## orthorhombic Zr₂CuP [Amm2]
PBEsol results
electron-phonon resistivity at 300 K: 29.1 micro-ohm cm

## Ti3Cr2Si2C7 [R3m]
SevenNet-l3i5 (machine-learned potential) results
bulk modulus: 179 GPa

## monoclinic Zr₃N₄ [C2/m]
r²SCAN results
theoretical density: 5.754 g/cc
⟨d_NN⟩: 2.172 Å
cell length a: 10.70 Å
unit cell dimension b: 3.243 Å
c-axis lattice parameter: 5.702 Å
conventional unit cell angle β: 105.9 degrees
lab value: Zr3N4 (phase not stated): density = 5.9 g/cm³

## orthorhombic Ba₄SeS₂Te [Pmmm]
MACE-MPA-0 (machine-learned potential) results
volume: 37.3 Å³/atom

## tetragonal Ga₃B₄P₇ [I4̄m2], -1% biaxial strain in the (100) plane
PBEsol results
remark: doubtful: the gap is so narrow that the bands may be crossed or inverted
calculated energy gap: 0.08 eV

## hexagonal Ti₂Se [P6₃/mmc], -2.4% biaxial strain in the (0001) plane
HSE06 results
calculated energy gap: 0.00 eV

## ZrAuZn2 [P4/mmm]
OFR2 results
DOS near E_F (about ±0.2 eV): 0.769 states/eV per atom
mean Fermi speed: 4.573 10⁵ m/s

## orthorhombic Zr₂MgAl [Cmmm], on the lattice of Zr2ZnAl
WC results
DOS near E_F (about ±0.2 eV): 0.805 states/eV per atom

## wurtzite ZnSe, +3% uniaxial strain along [1-100]
r²SCAN results
mean ε_trans: -0.833 %

## rhombohedral SnS₂ [R3̄m], +0.8% biaxial strain in the (0001) plane
rVV10 results
volume: 23.8 Å³/atom

## PbS2 [I4/mcm]
PET-MAD-S 1.6 (machine-learned potential) results
volume: 24.0 Å³/atom

## orthorhombic RbInBr₃ [Imm2]
PBEsol+D3 results
m_e*: 1.18 mₑ

## orthorhombic Hf₃Ti₂In [Cmmm]
HSE06 results
lowest optical phonon frequency at Γ (imaginary shown as negative): 93.22 cm^-1

## BaHfAs2O8 [P-3]
MACE-MPA-0+D3(BJ) (machine-learned potential) results
lowest optical phonon frequency at Γ (imaginary shown as negative): 58.51 cm^-1

## Mo6N [P-31m]
HSE12s results
calculated energy gap: 0.00 eV

## Cs2N3I [P4/mbm]
SevenNet-l3i5 (machine-learned potential) results
elastic stiffness constant C44: 4.76 GPa
Poisson's ratio (Hill): 0.298
polycrystalline longitudinal elastic wave velocity v_l: 2.414 km/s
shear sound speed (polycrystalline): 1.295 km/s
elastic Debye temperature θ_D: 136.0 K